crystal, space group, theory, formation energy per atom [eV atom⁻¹]
Hf₄PbC₃Bi, P2/m, DFT-r2SCAN, -0.83